DFT results

Ge3Si2O9 (space group #5); r²SCAN+rVV10; volume 14.5 Å^3/atom